We ran DFT-PBEsol on the (110) face of L10 AuCu (10.0 Å thick film) and found that its mean distance to the nearest neighbour is 2.637 Å, its distance between the film's outermost nuclei is 8.017 Å and its shortest distance between two atoms is 2.618 Å.
We ran DFT-PBEsol on Mg replacing Al (MgAl) in trigonal ordered Ga0.5Al0.5N [#156] (substitution level 1/9) and found that its lattice constant a is 3.162 Å, its lattice constant c is 5.102 Å, its mean distance from the doped site to its 4 nearest neighbours is 2.046 Å and its change in volume per atom is 1.179 %.